Simulation summary

Calculations on Pt7Ni2 [P-31m] (at 7.5 GPa) with r²SCAN+rVV10 yield a net magnetic moment μ of 0.4 μ_B/atom.
With SevenNet-l3i5 (machine-learned potential), we obtain for cubic LiPtScSi [F$\bar{4}$3m] (-2% biaxial strain in the (001) plane) an atomic volume of 15 Å³ per atom.
With r2SCAN, we obtain for monoclinic BiO$_{5}$V [C2/c] (-0.75% biaxial strain in the (001) plane) a largest Bi–ligand distance in the first coordination shell of 2.122 Å and an out-of-plane strain normal to (001) of 0.375 %.
With PBEsol, we obtain for rhombohedral F$_{2}$HTl [R$\bar{3}$m] a static ε$_{r}$ of 15.
With r2SCAN, we obtain for hexagonal SeZn [P6$_{3}$/mmc] an electronic DOS in a window of about ±0.2 eV centered on the Fermi energy of 0.077 states/eV per atom and an energy relative to zinc blende of 332.1 meV per atom.
Experimentally, NiPtF6 (R-3) has a saturation moment per atom of 0.136 μB (LiSbF6 type, 4.2 K, magnetization vs 1/H). With TASK, we obtain for NiPtF6 [R-3] a net magnetic moment μ of 0.2 μ_B/atom.
With PBEsol, we obtain for monoclinic Ta$_{2}$TiW$_{2}$ [C2/m] an atomic volume of 16 Å³ per atom.
Calculations on BaGePdSi2 [I4mm] with r2SCAN yield an electronic DOS in a window of about ±0.2 eV centered on the Fermi energy of 0.345 states/eV per atom, a Drude plasma energy ħω_p averaged over directions of 4.900 eV, an in-plane Drude plasma frequency of 5.461 eV, a Drude plasma energy ħω_p along the c axis of 3.517 eV, a ρ × λ (directional average) of 16.45 10⁻¹⁶ Ω m² and an in-plane ρλ product of 13.83 10⁻¹⁶ Ω m².
Calculations on triclinic As$_{2}$Cd$_{2}$Ge$_{2}$P$_{2}$PbSn [P1] (+0.8% biaxial strain in the (100) plane) with PBEsol yield a calculated energy gap of 0.0 eV.
Calculations on tetragonal Au$_{2}$BGaS$_{4}$ [I$\bar{4}$] with r²SCAN+D4 yield an atomic volume of 18 Å³ per atom.
With r2SCAN, we obtain for monoclinic Ga$_{4}$O$_{8}$Si [C2/m] a static ε$_{r}$ of 11.
Calculations on rucklidgeite (PbBi2Te4) [R-3m] with DD-r²SCANH yield a calculated minimum vertical band gap of 0.986 eV.